DFT results

crystal  symmetry  functional  remark  formation energy [eV/atom]
BAl3N3Sb  P3m1  r2SCAN+rVV10  -  -0.8
Ga2CrTeO8  Cmmm  SOGGA11  doubtful: it includes the strain energy of another functional's geometry  -1.2
monoclinic Na6H4ClF  C2/m, monoclinic  PET-MAD-S 1.6 (machine-learned potential)  -  -1.0
PuGe3  P4/mmm  PBEsol  -  -0.6
SmPdGe  Cmcm  PBEsol  -  -0.8
tetragonal lead magnesium selenide (PbMgSe2)  P4/mmm, tetragonal  MS-B86bl  -  -0.7
Au7Cu2  P-31m  SevenNet-l3i5 (machine-learned potential)  -  0.0
rhombohedral Sr-Mg-Ni-Sn compound SrMgNi4Sn2  R-3m, rhombohedral  SevenNet-l3i5 (machine-learned potential)  -  -0.3